RPBE predicts that the trigonal Al2Ni2Si(0001) surface in P-3m1, #164 has a CO adsorption energy (RPBE) of -0.76 eV. DD-r²SCANH with spin-orbit coupling gives monoclinic SnCs3Te3 in C2/c, #15 a calculated energy band gap of 2.47 eV. r2SCAN meta-GGA predicts that monoclinic BiTeO4 in Cc, #9 has a magnetic moment per atom of 0.00 μB/atom. r2SCAN meta-GGA predicts that rhombohedral Li3SiS in R-3m, #166 has a ΔE_f of -0.96 eV atom⁻¹. r2SCAN meta-GGA predicts that orthorhombic AlZnON in Pmn2_1, #31 has a density ρ of 4.45 g cm⁻³, a decomposition energy ΔE_d (compound minus competing phases) of 44 meV/atom and a cohesion energy of 4.82 eV atom⁻¹. r2SCAN meta-GGA gives triclinic TiAlO3 in P-1, #2 a bulk modulus B_0 of 237 GPa. vdW-DF3-opt2 gives trigonal Nb8CuSi2S16F6 in P3m1, #156 a volume of 18.8 Å^3/atom. r²SCAN+rVV10 predicts that trigonal HfIn2Te4 in P-3m1, #164 has a ΔE_f of -0.64 eV atom⁻¹. r²SCAN+rVV10 gives Tm12SbTe20 in P2/m (remark: 4f moments left out) a magnetic moment per atom of 0.00 μB/atom. r²SCAN+rVV10 predicts that cubic SnGe7 in P-43m, #215 has a magnetic moment per atom of 0.00 μB/atom. In experiments on NiAs (P63/mmc), the density is 7.78 g/cm³ (nickeline, specific gravity). GGA-PBEsol gives nickeline (nickel monoarsenide) in P6_3/mmc, #194 a density ρ of 8.00 g cm⁻³, a decomposition energy ΔE_d (compound minus competing phases) of 7 meV/atom and a density of states at the Fermi energy of 0.55 per eV per atom. r2SCAN meta-GGA predicts that tetragonal Al4Rh5Cr31 in P4/mmm, #123 has a ΔE_f of -0.23 eV atom⁻¹.